Within DD-r2SCANH with spin-orbit coupling, Th3Pt3Sb4 (I-43d, no. 220) is found to have a calculated electronic band gap of 1.2 eV. Cu12Hg5InSn5BSe18S6 (P1, no. 1) was studied in r2SCANh, where its ΔEf equals -0.4 eV/atom. Within HSE06, MgZn8GeF20 (C2/m, no. 12) is found to have a ΔEf of -2.5 eV/atom. Within r2SCAN, Ca2CuO2Cl (R-3m, no. 166) is found to have an atomic volume of 18 Å^3/atom. Sr3MoO6 (R-3, no. 148) was studied in r2SCAN, where its atomic volume equals 16 Å^3/atom. Within r2SCAN, a (0001)-oriented surface of hcp iron (P6_3/mmc, no. 194) is found to have a surface energy per unit area of 2.3 J/m2. Experimentally, Fe (phase not stated) has a mean surface energy of 2 J/m² (high temperature, creep of wires). Within PBEsol, the (11-22) surface of VNi2Be (P63/mmc) (no spin) is found to have a surface energy per unit area of 2.7 J/m2. La2SiC (Cmcm, no. 63) was studied in r2SCAN, where its ΔEf equals -0.4 eV/atom. Within r2SCAN, CaAl3 (P6_3/mmc, no. 194) is found to have a ρ of 2.39 g/cm3, an energy relative to the most stable decomposition products of 73 meV per atom, a cohesive energy of the solid of 3.41 eV/atom and a N(EF) of 0.50 per eV per atom. A (101)-oriented surface of Al15Ti8IrO40 (P1, no. 1) was studied in r2SCAN (remark: may be polar), where its surface energy per unit area equals 1.4 J/m2. Within r2SCAN, TiTaRu2 (Fm-3m, no. 225) is found to have an area-averaged γ of the equilibrium crystal shape (ECS) of 2.31 J/m2, an equilibrium crystal shape (ECS) flatness of 1, an elongation of the equilibrium morphology of 1, a degree of sphericity of the equilibrium crystal habit of 0.93 and a 5 nm particle formation energy of -0.329 eV/atom. Within r2SCAN, Ni6Zn2Ga3Al (P3m1) is found to have a bulk modulus B of 174 GPa.